{"formula": "Mg3Zn3S4Se2", "sg": "P3m1, #156", "case": "-2% [1-100] uniaxial strain", "xc": "GGA-PBEsol", "calculated Eg [eV]": 1.84}